Calculated properties

Al<sub>2</sub>Sc (Fd-3m), unsupported (111) film with a thickness of 1.96 nm, made, atomic layers: 17, termination: Al on Sc (both surfaces), as-cut outer layer spacing: 1.64 Å
functional: PBEsol on rescaled r²SCAN geometries
DOS at E<sub>F</sub>: 0.553 states/(eV atom)